DFT results

Compound  Symmetry  Functional  Density of states within about 0.4 eV of the Fermi level [states/eV per atom]
monoclinic Sc4PSeS2  P2/m, No. 10  TASK  0.429